First-principles data

We ran DFT (PBEsol) on LiBeP [R-3m] and found that its hole effective mass (harmonic mean over directions) is 0.335 m0, its G_VRH is 54.77 GPa, its VRH-averaged elastic modulus E is 129.7 GPa, its C11 is 165.7 GPa and its C12 is 34.50 GPa.
When Pt3Se2 [R32] is calculated with MACE-MPA-0 (machine-learned potential), the C11 is 133.9 GPa, the C12 is 88.68 GPa, the C13 is 70.01 GPa, the C33 is 164.2 GPa and the C44 is -5.72 GPa.
When Ga7P4As2Sb [R3m] is calculated with DFT (r2SCAN), the lowest zone-centre optic mode frequency (negative when imaginary) is 37.09 1/cm, the mean κ_lat (T = 300 K) is 22.96 W/mK, the κL (⊥ c, 300 K) is 27.40 W/mK, the c-axis lattice thermal conductivity at 300 K is 14.09 W/mK and the average lattice thermal conductivity of the isotopically pure crystal at 300 K is 23.66 W/mK.
When barium triselenide [Cmcm] is calculated with LDA (VWN) (remark: doubtful: it includes the strain energy of another functional's geometry), the ΔE (vs. P-421m phase) is 104.9 meV atom⁻¹.
When Al2Ga2S7Sr [P-1] is calculated with hybrid DFT (HSE06), the atomic volume is 25 Å³ per atom.
We ran DFT (PBEsol) on AlAu2Ca [R-3m] and found that its theoretical energy gap is 0.0 eV.
We ran r²SCAN+D4 on Te2O3F2 [P-1] (-1% biaxial strain in the (001) plane) and found that its theoretical energy gap is 3.9 eV.
We ran HISS+SOC on strontium selenate [I41/amd] and found that its theoretical energy gap is 7.0 eV.
When AgY4Ga3 [P4/mmm] is calculated with AM05, the theoretical energy gap is 0.0 eV.
We ran DFT (r2SCAN) on Al5As2P2Sb [C2] and found that its theoretical energy gap is 1.6 eV.
We ran hybrid DFT (HSE06) on W2MoSiC4 [P3m1] and found that its bulk modulus is 254 GPa.
We ran DFT (PBEsol) on As7B4Ga3 [R3m] and found that its bulk modulus is 97 GPa.
When As2Ga3InSb2 [Pmm2] is calculated with DFT (r2SCAN) (remark: without LO-TO splitting), the highest-frequency Γ mode without LO–TO splitting is 246 1/cm.
When HfMoS3Te [P3m1] is calculated with PBEsol+DMFT, the largest long-lived d-shell local moment in the paramagnetic state is 0.079 μ_B, the largest instantaneous d-shell moment m_inst is 1.750 μ_B and the effective mass enhancement is 1.024.
We ran r²SCAN+SOC on CaGa3Ir [I4mm] and found that its density of electronic states g(E) within roughly 0.2 eV on either side of the Fermi level is 0.458 states/eV per atom.
We ran N12 on GeIrRu3Si3 [R3] and found that its atomic volume is 13 Å³ per atom.
We ran hybrid DFT (HSE06) on BeZn2Se2Te [P3m1] and found that its theoretical smallest direct gap is 2.368 eV.
When Al3BGaP5 [R3m] (ε_biax = -1% in the (0001) plane) is calculated with DFT (r2SCAN), the energy relative to the unstrained structure is 2.449 meV atom⁻¹ and the average in-plane stress (tensile positive) is -2.123 GPa.
When Ge3Rh5 [Cmmm] is calculated with DFT (PBEsol), the density of electronic states g(E) within roughly 0.2 eV on either side of the Fermi level is 0.409 states/eV per atom, the G_VRH is 92.64 GPa, the VRH-averaged elastic modulus E is 244.5 GPa, the Poisson's ratio νH in the Hill approximation is 0.320, the aggregate compressional wave velocity VP is 5.623 km s⁻¹ and the transverse acoustic velocity vT in polycrystalline form is 2.894 km s⁻¹.
We ran hybrid DFT (HSE06) on KNbO2 [R3m] and found that its theoretical smallest direct gap is 2.351 eV.
We ran rVV10 on RuSe2 [C2/m] (remark: without LO-TO splitting) and found that its highest-frequency Γ mode without LO–TO splitting is 298 1/cm.
When KLi2Sb [R-3m] is calculated with HSE12 (remark: without LO-TO splitting), the highest-frequency Γ mode without LO–TO splitting is 380 1/cm.
When CInLaN2O2 [P3m1] is calculated with DFT (PBEsol) (remark: without LO-TO splitting), the highest-frequency Γ mode without LO–TO splitting is 2076 1/cm.
When ClIRb2 [Amm2] is calculated with PBEsol+D3(BJ) (remark: doubtful: it includes the strain energy of another functional's geometry), the formation energy referenced to the P63/mmc phases of RbI and RbCl is 21.20 meV atom⁻¹.
When B2BaCdO5 [C2] is calculated with DFT (r2SCAN) (remark: without LO-TO splitting), the highest-frequency Γ mode without LO–TO splitting is 1329 1/cm.
We ran B3PW91 on MgS2Zn [I41/amd] and found that its theoretical smallest direct gap is 2.720 eV.
We ran MN15-L on Sc2CrN3 [I4/mmm] (on the lattice of Sc2TiN3) and found that its density of electronic states g(E) within roughly 0.2 eV on either side of the Fermi level is 0.105 states/eV per atom, its spin polarisation near the Fermi level is 100 % and its largest local spin magnetic moment μ_spin is 3.153 μ_B.
When Co4HfSi4Ta [Cmmm] is calculated with DFT (r2SCAN), the intrinsic resistivity at 300 K is 14 μΩ-cm.
We ran r²SCAN+D3(BJ)-ATM+SOC on In4GaP3As2 [R3m] (+3% uniaxial strain along [11-20], other dimensions held) (remark: doubtful: the gap is so narrow that the bands may be crossed or inverted) and found that its theoretical energy gap is 0.1 eV.
We ran vdW-DF2 on CNb2SeTe [Cm] and found that its atomic volume is 21 Å³ per atom.
We ran hybrid DFT (HSE06) on As3GaIn3Sb [R3m] (remark: doubtful: it includes the strain energy of another functional's geometry) and found that its formation energy per atom is -0.3 eV atom⁻¹.
When BaO8SrW2 [I-4] is calculated with rSCAN (remark: doubtful: it includes the strain energy of another functional's geometry), the formation energy referenced to the I41/a phases of BaWO4 and SrWO4 is 10.88 meV atom⁻¹.